Calculated properties

## amorphous oxide with a metal composition of In:Ga:Zn = 1:3:6, In atom (neighbours O at 2.09, 2.11, 2.13, 2.16 and 2.27 Å; nearest metal Ga at 2.94 Å; 3.9 Å from the defect) at an O vacancy (charge +1; the missing O was bonded to 2 Ga and 1 Zn; nearest metals Ga at 1.5 Å, Ga at 1.6 Å, Zn at 3.0 Å, Zn at 3.1 Å and Zn at 3.5 Å)
LAK on r2SCAN geometries results
remark: not checked against measurements; a learned potential made the glass; the isotropic part lacks core polarization; this form is never the stable one in HSE06
isotropic ¹¹⁵In HFCC: 115 MHz
smallest-magnitude principal value of the ¹¹⁵In hyperfine tensor: 112 MHz
second-strongest principal hyperfine coupling to the indium-115 nucleus: 113 MHz
largest-magnitude principal value of the ¹¹⁵In hyperfine tensor: 121 MHz

## Al(CH3)3Cl(ads) on W(110)
RPBE//rev-vdW-DF2 results
remark: the same calculation in rev-vdW-DF2 missed its lab check; a bond is so stretched that an adsorbate may be little more than its pieces; some starts fell apart, so it may be short-lived
ΔE_f [Al(s), CH4(g), HCl(g), H2(g) reference]: -0.06 eV

## interstitial H at the Σ5 (310)[001] symmetric tilt grain boundary in θ-CuAl2, Γ = 1/0.91 atoms/nm²
DFT-PBEsol results
remark: not checked against measurements
Rice-Wang strengthening energy per solute atom (positive = strengthening, negative = embrittling), solute left at its as-cleaved site: -0.48 eV

## electron-induced loss of a singly charged chlorine cation from gas-phase GaCl2(NSi2H6) leaving neutral GaCl(NSi2H6) and 2 free electrons
ωB97M-V//ωB97X-D3(BJ) results
remark: not checked against measurements
0 K thermochemical limit for the reaction: 17.25 eV